Computed values

| Crystal | Symmetry | Theory | Result |
|---|---|---|---|
| TaNbB3 | Cmcm | DFT (r2SCAN) | total DOS at the Fermi energy calculated with SOC 0.26 per eV per atom; cohesive energy per atom with spin-orbit coupling (SOC) 7.31 eV atom⁻¹ |
| BaBi2F11 | No. 72 | DFT (r2SCAN) | total DOS at the Fermi energy calculated with SOC 0.25 per eV per atom |
| Zr2CrIr2CuAl2 | No. 115 | DFT (r2SCAN) | total DOS at the Fermi energy calculated with SOC 0.23 per eV per atom; cohesive energy per atom with spin-orbit coupling (SOC) 5.50 eV atom⁻¹ |
| Nb5Te8 | No. 12 | r²SCAN+rVV10 | total DOS at the Fermi energy calculated with SOC 0.34 per eV per atom |
| Rb3BaAc2O6 | No. 12 | DFT (r2SCAN) | total DOS at the Fermi energy calculated with SOC 0.58 per eV per atom |
| Ce6PuCoSn2 | No. 225 | DFT (r2SCAN) | total DOS at the Fermi energy calculated with SOC 0.57 per eV per atom |
| Ti2TaW6 | No. 12 | DFT (r2SCAN) | total DOS at the Fermi energy calculated with SOC 0.86 per eV per atom; cohesive energy per atom with spin-orbit coupling (SOC) 6.98 eV atom⁻¹ |
| Co2PtNb4Se12 | No. 12 | r²SCAN+rVV10 | total DOS at the Fermi energy calculated with SOC 0.15 per eV per atom |
| V4C2SbAs | P-6m2 | DFT (r2SCAN) | total DOS at the Fermi energy calculated with SOC 0.40 per eV per atom |
| TiTa3In2C2 | No. 156 | DFT (r2SCAN) | total DOS at the Fermi energy calculated with SOC 0.38 per eV per atom |
| Ca2Ir3AuGe4 | No. 115 | DFT (r2SCAN) | total DOS at the Fermi energy calculated with SOC 0.53 per eV per atom |
| La4IrSb | No. 11 | DFT (r2SCAN) | total DOS at the Fermi energy calculated with SOC 0.86 per eV per atom |
| PuGa4 | No. 74 | DFT (r2SCAN) | total DOS at the Fermi energy calculated with SOC 0.60 per eV per atom |
| AuSb4Te7 | P-3m1 | r²SCAN+rVV10 | total DOS at the Fermi energy calculated with SOC 0.30 per eV per atom |
| Rh4Sn3Sb | Pm | DFT (r2SCAN) | total DOS at the Fermi energy calculated with SOC 0.46 per eV per atom |
| MgMnPt4Ga2 | No. 12 | DFT (r2SCAN) | total DOS at the Fermi energy calculated with SOC 0.30 per eV per atom |
| LaFeSb2 | No. 51 | DFT (r2SCAN) | total DOS at the Fermi energy calculated with SOC 0.41 per eV per atom |
| Ce3Pd3Bi4 | No. 220 | r²SCAN+rVV10 | total DOS at the Fermi energy calculated with SOC 0.95 per eV per atom |
| RhIrSn4 | No. 123 | DFT (r2SCAN) | total DOS at the Fermi energy calculated with SOC 0.32 per eV per atom |
| CaPtSn3 | I4mm | DFT (r2SCAN) | total DOS at the Fermi energy calculated with SOC 0.27 per eV per atom |
| Y2W2C3 | No. 12 | DFT (r2SCAN) | total DOS at the Fermi energy calculated with SOC 0.33 per eV per atom; cohesive energy per atom with spin-orbit coupling (SOC) 6.98 eV atom⁻¹ |
| MgZrRhPt | F-43m | DFT (r2SCAN) | total DOS at the Fermi energy calculated with SOC 0.65 per eV per atom; cohesive energy per atom with spin-orbit coupling (SOC) 5.33 eV atom⁻¹ |
| Ti2Pd6Au | No. 12 | DFT (r2SCAN) | total DOS at the Fermi energy calculated with SOC 0.76 per eV per atom |
| La5Pt2As | No. 140 | DFT (r2SCAN) | total DOS at the Fermi energy calculated with SOC 0.66 per eV per atom |
| FeTa2S6 | No. 12 | r²SCAN+rVV10 | total DOS at the Fermi energy calculated with SOC 0.14 per eV per atom; cohesive energy per atom with spin-orbit coupling (SOC) 5.27 eV atom⁻¹ |
| LaPd6Au6 | Immm | DFT (r2SCAN) | total DOS at the Fermi energy calculated with SOC 0.46 per eV per atom |
| Hf2NbMn | P4/mmm | DFT (r2SCAN) | total DOS at the Fermi energy calculated with SOC 1.14 per eV per atom; cohesive energy per atom with spin-orbit coupling (SOC) 5.38 eV atom⁻¹ |
| Nb12IrAu3 | No. 47 | DFT (r2SCAN) | total DOS at the Fermi energy calculated with SOC 1.23 per eV per atom |
| RaMgSi | No. 129 | DFT (r2SCAN) | total DOS at the Fermi energy calculated with SOC 0.08 per eV per atom |
| Hf2CoNiIr2Al2 | P-4m2 | DFT (r2SCAN) | total DOS at the Fermi energy calculated with SOC 0.40 per eV per atom; cohesive energy per atom with spin-orbit coupling (SOC) 6.01 eV atom⁻¹ |
| La2NiSnN | P21/m | DFT (r2SCAN) | total DOS at the Fermi energy calculated with SOC 0.34 per eV per atom |
| HfNbMo | No. 74 | DFT (r2SCAN) | total DOS at the Fermi energy calculated with SOC 0.93 per eV per atom |